Simulation summary

Formula & System & Functional & Result \\
\hline
product complex of the gas-phase ligand exchange Rh(C2H4)2(acac) + SiH3N(CH3)2 → Rh(N(CH3)2)(C2H4)2 + SiH3OC(CH3)(CHC(CH3)(O)) & singlet; acac: acetylacetonate & ωB97X-D3(BJ) & Rh-O bond length (bond that breaks during the reaction) 2.84 Å; MBO(Rh–O) for the bond broken during the reaction 0.00; Si-N bond length (bond that breaks during the reaction) 1.88 Å; MBO(Si–N) for the bond broken during the reaction 0.79; Rh-N internuclear distance for the bond formed in going from reactants to products 2.12 Å; Rh-N MBO (bond formed on reaction) 0.34 \\
the product complex of the gas-phase ligand exchange Rh(acac)(cod) + Al(CH3)2Cl → Rh(cod)Cl + Al(acac)(CH3)2 & singlet; acac: acetylacetonate, cod: 1,5-cyclooctadiene & ωB97X-D3(BJ) & Rh-O bond length (bond that breaks during the reaction) 3.35 Å; MBO(Rh–O) for the bond broken during the reaction 0.00; Al-Cl bond length (bond that breaks during the reaction) 2.43 Å; MBO(Al–Cl) for the bond broken during the reaction 0.45; Rh-Cl internuclear distance for the bond formed in going from reactants to products 2.35 Å; Rh-Cl MBO (bond formed on reaction) 0.65 \\